Simulation summary

r²SCAN+rVV10 gives polar orthorhombic (Pca21) HfO2 with Sr on 6.25% of the cation sites and compensating vacancies on 3.12% of the O sites ((001) film, 0% biaxial strain, Hf30Sr2O62 SQS cell, single domain, axis 1 = long axis, axis 3 ∥ P (fluorite reference)) (remark: not checked against measurements) a substrate-clamped piezoelectric constant d33,f in the out-of-plane direction of -3.85 pm/V.